Computed values

At the DFT-PBE level, orthorhombic NbRuO4 (Cmmm, #65) (-0.8% axial strain in the [100] direction) shows a longest O bond length in the first coordination shell of 2.047 Å and an average Poisson strain of 0.206 %.
At the DFT-PBEsol level, tetragonal Zr2PbBaO6 (I4mm, #107) ((001) biaxial strain, ε = +0.8%) shows a strain energy per atom of 1.396 meV/atom and an average of the two in-plane principal stresses (tension taken as positive) of 2.223 GPa.
When Hf0.5Ti0.5O2 (orthorhombic, Pbcn) is measured, the optical gap is 3.42 eV (film, as deposited, indirect allowed transition, XPS Hf:Ti 0.48:0.52, optical absorption). At the GW (G0W0@PBE) level, hexagonal ordered Hf0.5Ti0.5O2 (P6_3, #173) shows a theoretical energy gap of 6.33 eV.
At the rev-vdW-DF2 level, tetradymite-type Bi2SeTe2 shows a V/N of 32.8 Å³/atom.
According to DFT-r2SCAN, CsCl-type MnNi has a density of states within about 0.2 eV of the Fermi energy of 0.527 states/eV per atom, an average Fermi velocity of 4.097 10⁵ m/s, a spin polarisation near the Fermi level of -37.78 % and a maximum local spin moment of 3.755 Bohr magnetons.
According to DFT (LDA), monoclinic ordered BaI0.25Cl1.75 (Pm, #6) has a theoretical energy gap of 3.89 eV.
At the DFT-PBE level, γ′-tetranickel nitride shows a V/N of 10.4 Å³/atom.
According to DFT-PBEsol, RuNiCuAl (P4mm) (+2% uniaxial strain along [001]) has a density of states within about 0.2 eV of the Fermi energy of 0.973 states/eV per atom, an average Fermi velocity of 2.633 10⁵ m/s and a strain energy per atom of 1.523 meV/atom.
According to MACE-MPA-0 (machine-learned potential), Ga2NAs (P3m1) (+3% shear strain between [11-20] and [1-100]) has a strain energy per atom of 1.443 meV/atom and a shear stress of 0.889 GPa.
According to GLLB-SC, rhombohedral ordered ZnS0.5Te0.5 (R3m, #160) ((0001) biaxial strain, ε = +0.8%) has an average electron effective mass of 0.16 m_0.
According to MACE-MPA-0 (machine-learned potential), MnZnTe2 (R-3m) has a polycrystalline shear modulus in the Voigt-Reuss-Hill approximation of 23.81 GPa, an E_Hill of 61.57 GPa, a single-crystal elastic constant C11 of 80.10 GPa, a single-crystal elastic constant C12 of 29.07 GPa, a single-crystal elastic constant C13 of 36.92 GPa and a single-crystal elastic constant C33 of 80.36 GPa.
At the DFT-PBEsol level, MgInAlO4 (R3m) shows a Debye temperature derived from elastic moduli of 552.1 K.
At the DFT-PBEsol level, hexagonal PbLaGe (P-6m2, #187) shows an E_f of -0.41 eV atom⁻¹.
According to DFT (LDA), orthorhombic Ga3In2P2As3 (Imm2, #44) (remark: doubtful: the gap is so narrow that the bands may be inverted) has an average electron effective mass of 0.03 m_0.
Measurements on TiO2 (phase not stated) find a Debye temperature of 778 K (calorimetric). At the DFT-PBEsol level, TiO2 (C2/c) shows a Debye temperature derived from elastic moduli of 241.5 K.
According to DFT-PBE, rhombohedral V3IrO6 (R3m, #160) ((0001) biaxial strain, ε = -1.5%) has a V/N of 21.1 Å³/atom.
At the DFT-PBEsol level, orthorhombic Ni5PdFeMn (Immm, #71) ((010) biaxial strain, ε = +1.2%) shows a V/N of 11.5 Å³/atom.
At the DFT-PBE level, tetragonal B2S2Te (I4_1md, #109) (at a pressure of 3 GPa) shows an average electron effective mass of 1.07 m_0.
According to SevenNet-l3i5 (machine-learned potential), hexagonal ordered Ta0.4Nb0.6N (P-6m2, #187) ((0001) biaxial strain, ε = -1.2%) has a V/N of 10.8 Å³/atom.
According to DFT-PBEsol, rhombohedral copper cobaltite (CuCo2O4) (R3m, #160) (+3% axial strain in the [0001] direction) has an average Poisson strain of -0.997 %.
According to LDA+U, rhombohedral AlFeBi2O6 (R-3, #148) (ε_biax = +2% in the (0001) plane, all other strains zero) has an average electron effective mass of 0.89 m_0.
At the rev-vdW-DF2 level, tetragonal NbTi3ZrN5 (I4mm, #107) ((001) biaxial strain, ε = +1.2%) shows a density of states within about 0.2 eV of the Fermi energy of 0.415 states/eV per atom, a strain energy per atom of 5.991 meV/atom and an average of the two in-plane principal stresses (tension taken as positive) of 7.352 GPa.
At the HSEsol level, KLaTi2O6 (Amm2) (at 2 GPa) shows a theoretical energy gap of 3.36 eV.
According to revPBE, lonsdaleite elemental silicon ((0001) biaxial strain, ε = -1.5%) has a strain energy per atom of 6.523 meV/atom and an average of the two in-plane principal stresses (tension taken as positive) of -3.400 GPa.